TaNiZn in P-62m, no. 189 was studied in r2SCAN meta-GGA (remark: metallic, and in good metals electrons carry most of the heat), where its K/G equals 2.28, its P-wave velocity VP equals 5.01 km s⁻¹, its shear sound velocity equals 2.64 km s⁻¹, its average elastic wave velocity vm equals 2.95 km s⁻¹, its TD equals 367 K and its amorphous limit of the lattice thermal conductivity equals 1.0 W/m·K.

Y2SnS4 in C2/m, no. 12 was studied in r2SCAN+rVV10, where its K/G equals 2.03, its P-wave velocity VP equals 4.77 km s⁻¹, its shear sound velocity equals 2.60 km s⁻¹, its average elastic wave velocity vm equals 2.90 km s⁻¹, its TD equals 291 K and its amorphous limit of the lattice thermal conductivity equals 0.63 W/m·K.